First-principles data

According to RPA@r2SCAN, ZrTaNiSi3 (space group Amm2) has an energy of formation of -0.43 eV/atom.
At the GGA-PBEsol level, RbSbTe2 (space group R-3m) shows a lowest optical phonon at the zone centre (negative if imaginary) of 57.69 cm⁻¹.
According to r2SCAN+D3(BJ), BiSc3S2Te4 (space group R3m) (remark: without LO-TO splitting) has a top optical phonon of 279 cm-1.
According to GGA-PBEsol, ordered Sn0.5Ge0.5Se2 (space group C2) has a calculated band gap of 1.17 eV.